Mg1 Ti1 Zn6 (space group P4/mmm); PBEsol+SOC; density of states within about 0.2 eV of the Fermi level: 0.612 states/eV per atom
B6 Hf1 Ta2 (space group P6/mmm), on the lattice of Ta2NbB6; SCAN; density of states within about 0.2 eV of the Fermi level: 0.237 states/eV per atom
Al1 I4 Li1 (space group I-4); PET-OMat-S (machine-learned potential); lowest optical phonon at the zone centre (negative if imaginary): 23.37 cm⁻¹
Ag1 Au1 Zr1 (space group I4mm); PBEsol (remark: without LO-TO splitting); highest zone-center phonon frequency: 198 cm-1
Al1 As2 Ga3 N2 (space group Cm); PET-MAD-S 1.6 (machine-learned potential) (remark: without LO-TO splitting); highest zone-center phonon frequency: 568 cm-1
Tl2PBi (space group I-42d); r2SCAN+SOC; density of states within about 0.2 eV of the Fermi level: 0.120 states/eV per atom
Hg1 Pb1 Sn2 Te4 (space group P2/m); PET-OMAD-S (machine-learned potential) (remark: without LO-TO splitting); highest zone-center phonon frequency: 118 cm-1
Ga1 Sc2 Zr1 (space group Pmmm); PBEsol; density of states within about 0.2 eV of the Fermi level: 1.268 states/eV per atom; mean Fermi velocity: 2.206 10⁵ m/s; shear modulus (Hill average): 32.11 GPa; Young's modulus (Hill average): 84.59 GPa; Drude plasma energy (mean over directions): 3.397 eV; resistivity times mean free path, ρλ (mean over directions): 13.33 10⁻¹⁶ Ω m²